First-principles data

[DFT-r2SCAN] ScMnPt2(213) slab [No. 139]: surface formation energy = 1.60 J m-2
[DFT-r2SCAN] Cu2MgO4(213) slab [No. 88] (remark: may be polar): surface formation energy = 1.55 J m-2